Calculated properties

r²SCAN gives an In atom (bonded to 5 O at 2.08 to 2.23 Å) in In2O3 (amorphous) (defect-free, melt-quenched sample 7) (remark: such values missed their lab check, which had only other elements; a learned potential made the glass) an indium-115 quadrupolar coupling C_Q of 279 MHz and an electric-field-gradient (EFG) asymmetry η of 0.47.
r²SCAN predicts that an In atom (bonded to 6 O at 2.09 to 2.48 Å) in amorphous mixed oxide of indium, gallium and zinc in the atomic proportions 2:3:1 (defect-free, melt-quenched sample 7) (remark: such values missed their lab check, which had only other elements; a learned potential made the glass) has an indium-115 quadrupolar coupling C_Q of 121 MHz and an electric-field-gradient (EFG) asymmetry η of 0.69.
r²SCAN gives an In atom (bonded to 5 O; 2.45 Å from the defect) at an O vacancy (charge 0; the missing O was bonded to 3 In and 1 Zn; nearest metals Zn at 1.8 Å, In at 1.8 Å, In at 2.5 Å, In at 2.7 Å and Zn at 3.8 Å) in amorphous In-Zn oxide (In:Zn = 2:1) (remark: such values missed their lab check, which had only other elements; a learned potential made the glass; the sign means little, as η is near 1) an indium-115 quadrupolar coupling C_Q of -280 MHz and an electric-field-gradient (EFG) asymmetry η of 0.95.
HSE06 on r2SCAN geometries predicts that an In atom (bonded to 6 O at 2.15 to 2.21 Å) in amorphous InGaO_x (In/Ga = 3/1) (defect-free, melt-quenched sample 8) (remark: such values missed their lab check, which had only other elements; a learned potential made the glass; the sign means little, as η is near 1) has an indium-115 quadrupolar coupling C_Q of 111 MHz.
r²SCAN gives an In atom (bonded to 5 O and 1 H; to 6 O without the defect; 2.30 Å from the defect) at an O vacancy holding one H (charge +1; as H on metal; the missing O was bonded to 2 In and 1 Ga; nearest metals Ga at 1.8 Å, In at 2.2 Å, In at 2.3 Å, In at 3.6 Å and Ga at 3.7 Å) in amorphous mixed oxide of indium, gallium and zinc in the atomic proportions 3:2:1 (remark: such values missed their lab check, which had only other elements; a learned potential made the glass) an indium-115 quadrupolar coupling C_Q of 204 MHz and an electric-field-gradient (EFG) asymmetry η of 0.65.
HSE06 on r2SCAN geometries predicts that an In atom (bonded to 6 O at 2.13 to 2.26 Å) in amorphous InZnO_x (In/Zn = 1/3) (defect-free, melt-quenched sample 5) (remark: such values missed their lab check, which had only other elements; a learned potential made the glass) has an indium-115 quadrupolar coupling C_Q of -162 MHz.
r²SCAN predicts that an In atom (bonded to 6 O at 2.08 to 2.28 Å) in amorphous InGaO_x (In/Ga = 1/5) (defect-free, melt-quenched sample 7) (remark: such values missed their lab check, which had only other elements; a learned potential made the glass) has an indium-115 quadrupolar coupling C_Q of 103 MHz and an electric-field-gradient (EFG) asymmetry η of 0.51.
HSE06 on r2SCAN geometries gives an In atom (bonded to 5 O; 3.11 Å from the defect) at an O vacancy (charge +2; the missing O was bonded to 2 In and 1 Ga; nearest metals Ga at 2.1 Å, In at 2.2 Å, In at 2.3 Å, In at 3.1 Å and Zn at 3.4 Å) in amorphous mixed oxide of indium, gallium and zinc in the atomic proportions 3:1:1 (remark: such values missed their lab check, which had only other elements; a learned potential made the glass) an indium-115 quadrupolar coupling C_Q of -134 MHz.
r²SCAN gives an In atom (bonded to 5 O; to 6 O without the defect; 2.34 Å from the defect) at an O vacancy (charge 0; the missing O was bonded to 3 In and 1 Zn; nearest metals Zn at 1.9 Å, In at 1.9 Å, In at 2.1 Å, In at 2.3 Å and Ga at 3.3 Å) in amorphous mixed oxide of indium, gallium and zinc in the atomic proportions 2:1:3 (remark: such values missed their lab check, which had only other elements; a learned potential made the glass; the sign means little, as η is near 1) an indium-115 quadrupolar coupling C_Q of -119 MHz and an electric-field-gradient (EFG) asymmetry η of 0.92.
LAK on r2SCAN geometries gives an In atom (bonded to 5 O; to 6 O without the defect; 2.56 Å from the defect) at an O vacancy (charge +2; the missing O was bonded to 4 In; nearest metals In at 2.4 Å, In at 2.4 Å, In at 2.6 Å, In at 2.7 Å and In at 3.6 Å) in amorphous In-Zn oxide (In:Zn = 5:1) (remark: such values missed their lab check, which had only other elements; a learned potential made the glass; the sign means little, as η is near 1) an indium-115 quadrupolar coupling C_Q of -206 MHz.
HSE06 on r2SCAN geometries predicts that an In atom (bonded to 5 O; 3.45 Å from the defect) at an O vacancy with one H 2.1 Å away (charge -1; as H on metal; the missing O was bonded to 1 In and 2 Ga; the metals nearest to the vacant site are Ga at 1.4 Å, In at 1.7 Å, Ga at 2.5 Å, Ga at 3.4 Å and Ga at 3.4 Å) in amorphous InGaO_x (In/Ga = 1/1) (remark: such values missed their lab check, which had only other elements; a learned potential made the glass; the structure isn't a minimum in HSE06; metals trap two of the electrons, and in HSE06 such forms are almost never as stable as charge +1) has an indium-115 quadrupolar coupling C_Q of -243 MHz.
HSE06 on r2SCAN geometries gives an In atom (bonded to 6 O; 3.90 Å from the defect) at an O vacancy holding one H (charge -1; as H on metal; the missing O was bonded to 1 In, 1 Ga and 2 Zn; nearest metals Ga at 1.7 Å, Zn at 1.9 Å, In at 2.1 Å, Zn at 2.2 Å and Zn at 3.4 Å) in amorphous InGaZnO4 (cooled at 270 K/ps) (remark: such values missed their lab check, which had only other elements; a learned potential made the glass; metals trap two of the electrons, and in HSE06 such forms are almost never as stable as charge +1) an indium-115 quadrupolar coupling C_Q of -157 MHz.